Computed values

crystal, symmetry, system, theory, remark, 0–0 transition energy for hole capture starting from charge state 0 [eV], structural relaxation energy after a defect of charge 0 captures a hole [eV], free-to-bound emission linewidth at room temperature (hole capture in charge state 0) [eV]
ordered In0.25Al0.75As, P-43m, "Zr_{In}, alloy with ordered site occupancies", r2SCAN with HSE06 band edges + a polaron self-interaction correction, this method missed its lab check on levels, 1.41, 0.11, 0.18